VO2 (I4/m): theory against experiment

### Lattice constant a
| source | value | notes |
|---|---|---|
| expt. | 8.476 Å | VO2 (A_H) |
| PBEsol | 9.998 Å | calculated |
| r2SCAN | 10.03 Å | calculated |
| PBE | 10.12 Å | calculated |

### Lattice constant c
| source | value | notes |
|---|---|---|
| expt. | 3.824 Å | VO2 (A_H) |
| PBE | 2.853 Å | calculated |
| r2SCAN | 2.839 Å | calculated |
| PBEsol | 2.814 Å | calculated |